DFT results

hybrid DFT (HSE06) predicts that CsZr2P3 (P-3m1) has a calculated electronic band gap of 0.00 eV.

hybrid DFT (HSE06) predicts that Al2TeSe2 (I41md) has a calculated electronic band gap of 3.29 eV.

hybrid DFT (HSE06) predicts that Nd2PO2Cl (P21/m) (remark: 4f levels left out) has a calculated electronic band gap of 0.21 eV.

r2SCAN+D4 predicts that Zn4Te3Se (P-43m) has a calculated electronic band gap of 1.61 eV.

hybrid DFT (HSE06) gives Lu2HfO4I2 (I4/mmm) a calculated electronic band gap of 3.98 eV.

hybrid DFT (HSE06) gives TiOBr2 (Imm2) a calculated electronic band gap of 2.64 eV.

hybrid DFT (HSE06) gives Ba2ZnAsN (P2_1/m) a calculated electronic band gap of 1.32 eV.

DFT (r2SCAN) gives ordered YOI0.5Cl0.5 (R3m) a calculated electronic band gap of 2.54 eV.

hybrid DFT (HSE06) predicts that Cd2SbCl7 (R-3m) has a calculated electronic band gap of 3.34 eV.

HSE06+D3 predicts that Cu3TaTe2Se2 (Cmm2) has a calculated electronic band gap of 1.77 eV.

DFT (r2SCAN) gives LiTa2O6 (Cmmm) a calculated electronic band gap of 3.39 eV.

r2SCAN+D4 gives ZrBrCl (P-3m1) a calculated electronic band gap of 0.90 eV.

r2SCAN+rVV10 gives BiSbTe3 (R3m) a calculated electronic band gap of 0.49 eV.

DFT-PBE predicts that PdIn (Pm-3m) has a calculated electronic band gap of 0.00 eV. When it is measured, the band gap is 0 eV (B2, a metal, no gap).

an optimally tuned hybrid with spin-orbit coupling gives BaSc2Se4 (Pnma) a calculated electronic band gap of 2.13 eV.

HSE06 with spin-orbit coupling predicts that MgMoO3 (C2/m) has a calculated electronic band gap of 0.46 eV.

DFT (r2SCAN) predicts that Cu3PS4 (P-43m) has a calculated electronic band gap of 0.00 eV.

hybrid DFT (HSE06) gives Na2HfCl6 (P2_1/c) a calculated electronic band gap of 5.49 eV.

hybrid DFT (HSE06) gives MgBeTe2 (I-42d) a calculated electronic band gap of 2.87 eV.

BEEF-vdW predicts that Li3Ba4AlP2 (R3m) has a calculated electronic band gap of 0.00 eV.

hybrid DFT (HSE06) gives MgAl2O4 spinel a calculated electronic band gap of 7.18 eV.

hybrid DFT (HSE06) gives CaZn2As2 (P-3m1) a calculated electronic band gap of 1.30 eV.

r2SCAN+rVV10 predicts that CuThNS (P4/nmm) has a calculated electronic band gap of 1.61 eV.

an optimally tuned hybrid with spin-orbit coupling gives ZrRhSb (F-43m) a calculated electronic band gap of 1.47 eV.

DFT-PBE gives ThAu2Zn2 (I4/mmm) a calculated electronic band gap of 0.00 eV.

DFT (r2SCAN) gives RaPtSi (P2_13) a calculated electronic band gap of 0.00 eV.

hybrid DFT (HSE06) gives AgNO3 (R-3c) a calculated electronic band gap of 3.37 eV.

hybrid DFT (HSE06) predicts that YCuS2 (Pnma) has a calculated electronic band gap of 2.64 eV.

hybrid DFT (HSE06) gives Tl2AlTeI3 (P2_1) a calculated electronic band gap of 2.07 eV.

hybrid DFT (HSE06) predicts that LiBiTeO6 (R3) has a calculated electronic band gap of 2.77 eV.

hybrid DFT (HSE06) gives CdSc2O4 (Fd-3m) a calculated electronic band gap of 4.49 eV.

hybrid DFT (HSE06) gives Mo3Se2Br2 (P-1) a calculated electronic band gap of 2.08 eV.